First-principles data

Ta3Hf2 (#12), (0 0 1)-oriented surface, 8.7 Å slab
functional: GGA-PBEsol
density of states within about 0.2 eV of the Fermi energy: 1.195 states/eV per atom

IrCo (#123)
functional: PET-OMat-S (machine-learned potential)
remark: doubtful: the cell and its end members may not have kept one structure
ΔH_mix from the Fm-3m end members Ir and Co: 25.03 meV per atom

Sb2Se3, nanosheet
functional: r²SCAN
CBM depth below vacuum: 4.6 eV

Hg2CdSe3 (#156), (11-20)-oriented surface, 6.5 Å slab
functional: GGA-PBEsol
VBM depth below vacuum: 5.4 eV

ScTaMnCo (P4mm)
functional: r²SCAN
lowest optical-branch frequency at the BZ center (negative for an imaginary mode): 116.9 cm^-1

CsIO3 (#160), neutral vacant O site (Va_{O}), relative to the pure elements, supercell of 35 atoms
functional: GGA-PBE
remark: doubtful: it includes the strain energy of another functional's geometry
ΔE_f: 0.8 eV

NbTiZr2HfN5 (#44)
functional: MACE-MPA-0 (machine-learned potential)
transverse wave speed c_T in a polycrystalline solid: 3.663 km/s
Debye temperature Θ_D from the average sound velocity: 542.3 K

AuPtBa2As2 (#187)
functional: vdW-DF-cx
theoretical band gap: 0.0 eV

FeMo2 (#69)
functional: GGA-PBE
theoretical band gap: 0.0 eV

Ti2CN (#123), Ti-site Nb (Nb_{Ti}) (next to 4 C and 2 N), 1/16 substitution
functional: GGA-PBE
lattice parameter along the a axis: 3.043 angstrom
cell parameter along the c axis: 4.295 angstrom
doped-site bond distance d_avg, averaged over the 6 nearest neighbours: 2.178 angstrom
ΔV/V (per-atom volumes): 0.836 %

3R-WS2 (#160), S-site Cl (Cl_{S}) (site 1 of 2), 1/32 substitution
functional: PBE+D3(BJ)
theoretical widest DOS gap near the Fermi level E_F: 0.852 eV
theoretical energy separation between the highest filled and lowest empty states: 0.000 eV
experiment: undoped WS2 (3R, R3m): optical gap 2.07 eV

CrW4N5 (#38), N-site O (O_{N}) (site 3 of 5), doped with 20% oxygen
functional: r²SCAN
density of states within about 0.4 eV of the Fermi energy: 0.405 states/eV per atom
spin polarization near the Fermi level: 17.05 %
total spin moment m_s of the cell: 3.496 Bohr magnetons

β-Ge3N4 (P63/m), neutral N vacancy (site 1 of 2), 28-atom cell
functional: GGA-PBE
remark: doubtful
total spin moment m_s of the cell: 0.499 Bohr magnetons
largest local spin magnetic moment μ_spin: 0.060 Bohr magnetons

AlB4As5 (#160), (11-20)-oriented surface, 5.3 Å slab
functional: GGA-PBEsol
density of states within about 0.2 eV of the Fermi energy: 0.281 states/eV per atom

cubic perovskite MgNaF3
functional: GGA-PBE
lattice parameter along the a axis: 3.944 angstrom
ρ_calc: 2.822 g/cc
average nearest-neighbor distance: 2.136 angstrom
average distance d_avg from Na to the 12 nearest atoms: 2.789 angstrom
experiment: a = 3.955 Å (perovskite, high-temperature form, above 900 C); MgNaF3 (neighborite, perovskite type, Pcmn, Pnma): density 3.058 g/cm³ (X-ray density)

α-ZrSi (Pnma), (010) surface, 9.4 Å film
functional: PET-OMAD-S (machine-learned potential)
surface energy γ: 2.0 J m⁻²

Cu3InO2 (#166), (0001)-oriented surface, 9.7 Å slab
functional: GGA-PBEsol
average nearest-neighbor distance: 1.917 angstrom
film thickness (nucleus to nucleus): 7.860 angstrom
closest atom–atom distance: 1.815 angstrom

RuFe (Pm-3m), (110) surface, 10.5 Å film
functional: GGA-PBEsol
work function φ: 4.9 eV

Ca2F3Cl (#160), (11-20)-oriented surface, 5.9 Å slab
functional: GGA-PBE
average nearest-neighbor distance: 2.293 angstrom
film thickness (nucleus to nucleus): 4.755 angstrom
closest atom–atom distance: 2.168 angstrom

MoTaS4 (#187)
functional: PBE+D3(BJ)
c33: 68.88 GPa
c44: 13.70 GPa

A-type Y2O3, (0001)-oriented surface, 17.3 Å slab
functional: HSE06@PBE
VBM depth below vacuum: 7.5 eV

Al6Ni3Co2Ir (#139), neutral vacant Al site (Va_{Al}) (14-fold site), 24-site supercell
functional: GGA-PBE
density of states within about 0.4 eV of the Fermi energy: 0.509 states/eV per atom
spin polarization near the Fermi level: -0.68 %

HfZrS2Te2, sheet
functional: HSE
remark: doubtful: the step to a band edge, which was taken from another method's bands, may not hold here
theoretical band gap: 0.0 eV

Hf4CN3 (#221)
functional: PET-OMAD-S (machine-learned potential)
volume per atom: 12 Å^3/atom